According to DD-PBE0 on HSE06 geometries, a Ga-site vacancy (V_Ga) in hexagonal gallium nitride (charge 0, spin 3/2, about C3v symmetry) has a net unpaired spin on all gallium atoms combined of -0.04 electrons and a net unpaired spin on all nitrogen atoms combined of 3.04 electrons.
At the DFT-HSE06 level, the vacancy–vacancy complex (V_O–V_Zn) in IGZO (InGaZnO4) (space group P2/m) (Ga and Zn ordered in rows, charge +1, spin 1/2, on the O site with 2 Ga and 2 Zn at a mean 1.99 Å, about C1 symmetry) shows a net unpaired spin on all gallium atoms combined of 0.00 electrons, a net unpaired spin on all indium atoms combined of -0.02 electrons, a net unpaired spin on all oxygen atoms combined of 1.02 electrons and a net unpaired spin on all zinc atoms combined of 0.00 electrons.